DFT results

excess hydrogen atom in a-Ta<sub>2</sub>N, mean over cells, at the highest saddle of the easiest endless path by DFT (r2SCAN) (remark: a learned potential made the glass) => distance from H to the nearest host atom 1.89 Å, coordination number of H 4.3
an extra H atom in amorphous Ir45Ta55, mean over cells, at the highest saddle of the easiest endless path by DFT (r2SCAN) (remark: a learned potential made the glass) => distance from H to the nearest host atom 1.73 Å, coordination number of H 3
excess hydrogen atom in a-WN, mean over cells, at the highest saddle of the easiest endless path by DFT (r2SCAN) (remark: a learned potential made the glass) => distance from H to the nearest host atom 1.48 Å, coordination number of H 4